Simulation summary

(10-10) trigonal CrFe3Sb4 surface (P-3m1, trigonal), 3.4 Å thick | HSE06 | net magnetization: 1.57 μ_B/atom
tetragonal NpCl4 (I4_1/amd, tetragonal) | r²SCAN | net magnetization: 0.60 μ_B/atom